Compound, Case, Functional, Remark, Result
clean (110) surface of molybdenum, "band of the bend of CH bonded to two C and two Mo (mixed with the bend of CH bonded to two C and Mo; C-C stretch of CH bonded to two C and Mo; the 4th highest in wavenumber of 7 such; 2 modes per cell) at the reacting site before the step C5H5* → C5H4* + H* (earlier: Cp is adsorbed alone), cell area 1.1 nm²", r2SCAN+rVV10, not checked against measurements, infrared band strength per cell for out-of-plane polarisation 1.1 km/mol
bare α-Al₂O₃(11̄02) slab, "ordered monolayer of the alcohol C8H18O (R-OH → RO* + H*, R = octyl, H* on a surface anion), 4.11 molecules/nm², 1 per cell", optB88-vdW on rev-vdW-DF2 geometries, not checked against measurements, monolayer formation energy per molecule from the uncoated substrate and the vapor (negative values favorable) -2.76 eV
the gas-phase dissociative electron attachment e⁻ + ZrCl3(dmae) → ZrCl2(dmae)⁻ + Cl, dmae: 2-dimethylaminoethoxo, r2SCAN-D4//ωB97X-D3(BJ), not checked against measurements, thermochemical threshold at 0 K 4.46 eV
aqueous cleavage of the Ge-O bond of GeH(GeH3)2-OH (a cluster model of germanium) by water, "+3 explicit H2O, pure H2O, associative", r2SCAN-D4/SMD//B3LYP-D4, this method missed its lab check, ΔG‡ at 25 °C (maximum rise in G from the reactants or any prior minimum) 91.5 kJ/mol; common logarithm of the transition-state theory (TST) rate per bond per second in pure water at 25 °C -3.2
amorphous indium zinc oxide with an atomic In:Zn ratio of 2:1, "O atom (bonded to 3 In and 1 Zn; 3.13 Å from the defect) at an O vacancy with one H 3.3 Å away (charge -1; as H on metal; the missing O was bonded to 3 In and 1 Zn; the metals nearest to the vacant site are In at 1.8 Å, In at 1.9 Å, In at 2.0 Å, In at 3.4 Å and In at 3.5 Å)", DFT (r2SCAN), "such values missed their lab check; a learned potential made the glass; metals trap two of the electrons, and in HSE06 such forms are almost never as stable as charge +1; the sign means little, as η is near 1", C_Q(¹⁷O) -2.87 MHz; asymmetry parameter of the nuclear quadrupole interaction 0.98
regular Si-Si bond with an added N atom near the SiO₂/Si(001) interface, "within non-crystalline SiO₂, 0.2 Å from interface no. 2", hybrid DFT (HSE06), one site in one model; not checked against measurements, "energy released on binding a free N atom, with the defect in charge state 0 both before and after 5.02 eV"
a single In adatom at a B step (with a triangular microfacet) of Rh(111), -, transition-state theory on RPBE with PBEsol's prefactor, "the same calculation in r2SCAN+rVV10 missed its lab check on barriers; the prefactor is assumed, and may be tenfold off", step-edge exchange rate per path for adatom descent at 25 °C 2.9 s⁻¹; step-edge exchange rate per path for adatom descent at 100 °C 630 s⁻¹; step-edge exchange rate per path for adatom descent at 250 °C 290000 s⁻¹; step-edge exchange rate per path for adatom descent at 400 °C 8.7e+06 s⁻¹
aluminum nitride, "Hf-Ga pair (Hf_Al–Ga_Al), charge +1, atom: Hf with 5 N at 2.02 to 2.91 Å, part of the defect", r2SCAN ΔSCF, "such values missed their lab check, which had only other elements; the frozen core may make Hf's shifts 10 to 20% too large", Hf 4f binding energy minus that of hafnium substituting for aluminum in charge state +1 -0.07 eV; initial-state Hf 4f binding-energy shift with respect to the Hf_Al defect with charge +1 -0.07 eV; Hf 4f XPS shift due to final-state effects (referenced to hafnium substituting for aluminum in the +1 charge state) 0.00 eV
Al₂O₃/As-terminated GaAs(001), As atom (bonded to 2 Ga at 2.43 to 2.48 Å and 1 Al at 2.65 Å; 0.0 Å from the defect's centre; 0.5 Å into the GaAs from the interface) at an As dangling bond (backed by two Ga) (charge -1; 0.5 Å into the GaAs from the interface) in a stack, HSE06 ΔSCF, atoms' shifts narrowly missed their lab check; one small model of the interface, As 3d core-level shift (CLS) from the mean binding energy inside the GaAs in the absence of the defect -0.97 eV
amorphous Ga-Zn oxide (Ga:Zn = 1:2), "O atom (bonded to 1 Ga and 2 Zn; 2.66 Å from the defect) at interstitial H (charge -1; as H on metal; nearest metals Ga at 1.6 Å, Zn at 1.7 Å, Zn at 2.8 Å, Ga at 3.1 Å and Zn at 3.4 Å)", DFT (r2SCAN), such values missed their lab check; a learned potential made the glass; usually not the lowest form at this charge; includes a lasting rearrangement of the glass, C_Q(¹⁷O) 4.91 MHz; asymmetry parameter of the nuclear quadrupole interaction 0.60
"SiO₂(101) (α-cristobalite, 4.9 single silanols/nm²)", "band of the skeletal bend at C bonded to O and Ru (mixed with the symmetric Ru-C stretch of C bonded to O and Ru; skeletal bend at Ru bonded to six C and O; the 2nd highest in wavenumber of 3 such; one mode per cell) at the reacting site after the step Ru(chd)(CO)3 → Ru(chd)(CO)2* + CO (chd = 1,3-cyclohexadiene), cell area 1.6 nm²", DFT-PBEsol, such values missed their lab check in r2SCAN+rVV10; the product may have lower forms, harmonic frequency ω 485 cm^-1
gallium nitride, "Zn-Be pair (Zn_Ga–Be_Ga), N↑ − N↓ equivalent to 1 μB at q = +1 and 0 μB at q = 0", hybrid DFT (HSE06), one charge is never the lowest (negative U); such energies were too low in their lab check, "E_em for electron capture at q = +1 (vertical, if radiative) 1.49 eV; vertical optical ionization energy, hole to the valence band, initial charge state +1 1.72 eV"
the gas-phase dissociative ionization e⁻ + Y(iPr-fmd)3 → Y(iPr-fmd)2 + iPr-fmd⁺ (rearranged) + 2 e⁻, "iPr-fmd: N,N'-diisopropylformamidinato", r2SCAN-D4//ωB97X-D3(BJ), not checked against measurements, thermochemical threshold at 0 K 10.77 eV
"hydroxylated monoclinic ZrO2(-111), with 4.5 bridging OH per nm²", "ordered monolayer of the silanetriol C18H40O3Si (O-H* + R-Si(OH)3 → O-Si(OH)2R* + H2O, R = octadecyl), 4.51 molecules per nm², 2 per cell", BEEF-vdW on rev-vdW-DF2 geometries, not checked against measurements; the silanes aren't cross-linked; includes a rearrangement of the surface, monolayer formation energy per molecule from the uncoated substrate and the vapor (negative values favorable) -1.42 eV
bare Ir(111), "ordered monolayer of the sulfonic acid C18H38O3S (R-SO3H → RSO3* + ½ H2, R = octadecyl)", rev-vdW-DF2, this kind of calculation missed its lab check, "most stable coverage by energy per molecule (among 3.93, 4.49 and 5.24) 3.93 molecules/nm²"
"OH-terminated m-HfO₂(1̄11) (terminal OH: 2.3 nm⁻², bridging OH: 2.3 nm⁻²)", "surface O atom (bonded to 2 Hf, and to Ga of the adsorbate; 0.7 Å below the adsorbate-free surface's top heavy atom) beside the adsorbed product of the step O-GaEt2* + H2O → O-GaEt(OH)* + C2H6 (earlier: GaEt3 binds at O-H and loses Et as C2H6), adsorption density 0.76 nm⁻²", PBEsol ΔSCF on r2SCAN+rVV10 geometries, "its lab check passed, but had no case like this; the product may have lower forms", "E_B(O 1s) (adsorbate-free surface E_vac = 0, calibrated to one experimental line) 535.29 eV; O 1s CLS relative to the substrate component -0.06 eV"